| compound | space group | theory | theoretical band gap Eg [eV] |
|---|---|---|---|
| tetragonal Na₂BeSiO₄ | I4̄ | HSE06 | 6.71 |